DFT results

Compound  Space group  Case  Theory  Remark  Result
hydroxylated monoclinic ZrO2(-111), with 4.5 bridging OH per nm²  -  reaction [C2H5O]* + HfCl4 → Cl* + [C2H5O]HfCl3 at a full inhibitor layer of ethanol (bound by EtOH + OH* → C2H5O* + H2O; 4.5 per nm²), less one molecule per cell,, 1.33 nm² cell  rev-vdW-DF2//r²SCAN+rVV10  not checked against measurements  reaction energy from the separated reactants to the separated products -0.17 eV
otherwise H-covered Si(001)-2×1  -  band of the rock of GeH3 bonded to Ge (2 modes per cell) at the reacting site after the step GeH4(g) → GeH3* + H* (at the two atoms of one dimer (bare Si and bare Ge)), 2.4 nm² cell  r²SCAN+rVV10  not checked against measurements; this method's intensities are noisy on Si and Ge, and weak ones by twofold or more; the product may have lower forms  IR band intensity per simulation cell (electric field along the surface normal) 0.8 km/mol
pristine NiAl(110)  -  Si atom (bonded to H and N, and to 2 Ni of the surface) of intact adsorbed SiH3(NiPr2), θ = 1.08 nm⁻²  r²SCAN on r²SCAN+rVV10 geometries  partly dissociated, with a bond stretched by over 18%  Bader charge on Si in the ground state 2.12 e; Bader charge on Si in the core-hole state, including the charge of the hole 1.08 e; core-hole-induced increase in the adsorbate's Bader electron count (overestimates CT) 1.56
CaZnGe  P63/mmc  r2SCAN structure  HSE  its Fermi surface is small, so slight doping could change this greatly  areal ballistic conductance for transport normal to the (0001) plane 0.0235 ×10¹⁵ S/m²; areal ballistic conductance for transport normal to the (10-10) plane 0.0235 ×10¹⁵ S/m²; areal ballistic conductance for transport normal to the (11-20) plane 0.0236 ×10¹⁵ S/m²; areal ballistic conductance for transport normal to the (10-11) plane 0.0241 ×10¹⁵ S/m²
an O vacancy holding one H in amorphous In-Ga-Zn oxide (In:Ga:Zn = 2:1:1)  -  charge -1, with H bonded to In at 1.84 Å, In at 2.05 Å, and 2.96 Å from the nearest O  r²SCAN  a learned potential made the glass; this method's wavenumbers just missed their lab check  highest hydrogen mode frequency, harmonic 1424 cm⁻¹; Bader charge on H -0.47 e
amorphous oxide with a metal composition of In:Ga:Zn = 4:2:3  -  O atom (neighbours Ga at 1.82 Å (which has 3 O), Zn at 1.98 Å (4 O), In at 2.11 Å (5 O); 3.37 Å from the defect) at an O vacancy (charge +1; the missing O was bonded to 1 In, 1 Ga and 1 Zn; nearest metals Ga at 1.9 Å, Zn at 2.3 Å, In at 2.6 Å, Zn at 3.0 Å and In at 3.5 Å)  LAK on r²SCAN geometries  not checked against measurements; a learned potential made the glass; it may ionize in a larger cell; this form is never the stable one in HSE06  one-third of the trace of the ¹⁷O hyperfine tensor -47.9 MHz; ¹⁷O HFC tensor principal value of least magnitude -36.0 MHz; oxygen-17 principal hyperfine parameter A of intermediate magnitude -36.5 MHz; ¹⁷O hyperfine principal value (largest in magnitude) -71.3 MHz
antipolar orthorhombic (Pbca) ZrO2 where Mo fills 12.5% and charge-compensating vacancies fill 6.25% of the cation sites  -  0 GPa, Zr26Mo4O64 quasirandom supercell, single configuration  HSE06 on r²SCAN+rVV10 geometries  not checked against measurements  energy relative to the polar o-phase (Pca2_1) 43.4 meV per formula unit
cubic copper  Fm-3m, #225  Re replacing Cu at the peak of the γ-surface path for a 1/2[1-10] displacement on (110)  r²SCAN  not checked against measurements  ΔE_seg (site adjacent to the fault plane, nearest position, negative = segregation favored) 0.251 eV; ΔE_seg (most favorable site near the fault, negative = segregation favored) -0.007 eV
hexagonal SiC (4H, P6₃mc) containing 3.8×10²⁰ As atoms/cm³ in place of 0.781% of the C atoms  -  ordered neutral h-site dopants, 4 Si neighbors, undoped-host lattice (r2SCAN), site sym. 3m, w/o SOC  r²SCAN  not checked against measurements; another form is close in energy, and other methods may prefer it  penetration of the Fermi level into the rigid conduction band of the undoped host filled with as many electrons 0.212 eV; rigid-band density of states at the Fermi level of the undoped host at the same electron concentration 4e+21 per eV per cm³
pristine TiN(100)  -  reaction [C4H9S]* + WF6 → F* + [C4H9S]WF5 at a full inhibitor layer of butanethiol (bound by BuSH → C4H9S* + ½ H2; 5.6 per nm²), lateral cell area 1.78 nm², under 10 Pa of gas  transition-state theory on optB88-vdW//r²SCAN+rVV10  not checked against measurements; from a constrained structure, not a true saddle; the constraint may raise the top; the reference layer relaxed to a lower form; the top may be a constrained point on the way into the layer; with estimated vibrations  log10 of the reaction probability at 400 °C -14.8
decomposition of surface-bound COH to OH* and a carbon adatom on Si-terminated C54 TiSi2 (111)  -  -  rev-vdW-DF2  -  TS C···O distance (bond cleavage) 1.72 Å; ν_imag of the transition state (magnitude, slab frozen) 306 cm⁻¹; net charge on the adsorbate at the saddle point (Bader partitioning) -2.17 e; zero-point vibrational energy correction to the forward reaction barrier -0.02 eV
hydrogen-passivated Si0.5Ge0.5(100)-(2×1) surface with a single H on every dimer atom  -  reaction GeH4 → GeH3* + H* (opening one of the surface's Si-Ge bonds), 1.22 nm² supercell  r²SCAN+rVV10  this method missed its lab check on barriers; one random arrangement of the alloy  activation energy Ea referenced to the adsorbed state 2.10 eV; apparent barrier (transition state vs. separated reactants) 1.89 eV